Computed values

At the PBEsol level, MgY2 in I4/mmm shows an elastic Debye temperature of 270.1 K. According to r²SCAN, CsKCdPb in Ama2 has an elastic Debye temperature of 101.5 K. According to PET-MAD-S 1.6 (machine-learned potential), InGa$_4$AlAs$_6$ in Pmm2 has an elastic Debye temperature of 312.1 K. At the vdW-DF2 level, BaSrLi$_2$S$_2$F$_2$ in P4mm shows an elastic Debye temperature of 335.5 K. At the PBEsol level, Al$_7$PAs$_4$Sb$_2$ in R3m shows an elastic Debye temperature of 356.1 K. At the PBEsol level, CsKZn$_2$P$_2$ in P-3m1 shows an elastic Debye temperature of 295.1 K. According to PBEsol, Sr$_2$Cu$_2$Cr$_2$TeS$_5$ in Pm has an elastic Debye temperature of 318.9 K. According to r²SCAN, Au$_8$Ag$_3$ in C2/m has an elastic Debye temperature of 163.4 K. According to MACE-MPA-0 (machine-learned potential), SrNi$_2$Ga$_2$ in P4/nmm has an elastic Debye temperature of 248.8 K. At the r²SCAN level, MoPtAu in Cmmm shows an elastic Debye temperature of 282.9 K. According to PBEsol, KBa2BiO5 in Immm has an elastic Debye temperature of 262.2 K. According to PBEsol, Ru$_6$Al$_5$P in Immm has an elastic Debye temperature of 536.1 K. According to PBEsol, Au$_3$VS$_3$Te in R3m has an elastic Debye temperature of 181.0 K. According to PET-OMat-S (machine-learned potential), Fe$_3$Al$_4$ in C2/m (remark: doubtful: it relaxed to a cell whose proportions differ from the given one's by over 8%) has an elastic Debye temperature of 476.7 K. According to PBEsol, BaSrZr3O8 in Cm has an elastic Debye temperature of 391.4 K. At the r²SCAN level, Cs2PdIClBr2 in Pm shows an elastic Debye temperature of 114.7 K.